Crystal, Case, Theory, Remark, Energy relative to the preferred form with site symmetry 2 [eV], Mean radius R1 of the first coordination shell of Lu [Å], Magnitude of the Lu off-centring from the lattice site [Å]
In2O3 in the Ia-3 structure with 3.12% substitution of In by Lu (9.5×10²⁰ cm⁻³), "periodic array of neutral dopants, site beside 6 O, at the undoped r2SCAN lattice, a competing form, moved to the site beside 6 O, site symmetry -3", r²SCAN, not checked against measurements, 0.08, 2.202, 0.00